Calculated properties

HSE06 hybrid DFT gives substitutional boron on the magnesium site next to the hydrogen interstitial in rock-salt magnesium oxide (charge +1, spin 1/2, about Cs symmetry, nucleus: Mg with 6 O at 2.03 to 2.12 Å and 1 B at 2.52 Å, 2.52 Å from the atom with the most spin, mean of 2 alike) (remark: this charge is never the stable one; the isotropic part lacks core polarization) a principal value of A(²⁵Mg) with the lowest magnitude of -1.56 MHz, a principal value of A(²⁵Mg) with the second-largest magnitude of -1.59 MHz and a largest-magnitude ²⁵Mg A-tensor eigenvalue of -2.00 MHz.

HSE06 hybrid DFT gives substitutional magnesium on the hafnium site next to substitutional yttrium on the hafnium site in baddeleyite-type hafnium oxide (charge 0, spin 1/2, about C1 symmetry, nucleus: Mg with 6 O at 1.98 to 2.30 Å, part of the defect, 2.3 Å from the atom with the most spin) (remark: the isotropic part lacks core polarization) a principal value of A(²⁵Mg) with the lowest magnitude of 0.27 MHz, a principal value of A(²⁵Mg) with the second-largest magnitude of 0.95 MHz and a largest-magnitude ²⁵Mg A-tensor eigenvalue of 1.07 MHz.

HSE06 hybrid DFT predicts that Mg on Ga's site next to Zn on Ga's site in wurtzite GaN (P63mc) (charge 0, spin 1, about Cs symmetry, nucleus: Mg with 4 N at 2.02 to 2.09 Å, part of the defect, 2.09 Å from the atom with the most spin) (remark: probably depends on the cell's size; the isotropic part lacks core polarization) has a principal value of A(²⁵Mg) with the lowest magnitude of 1.50 MHz, a principal value of A(²⁵Mg) with the second-largest magnitude of 3.30 MHz and a largest-magnitude ²⁵Mg A-tensor eigenvalue of 3.56 MHz.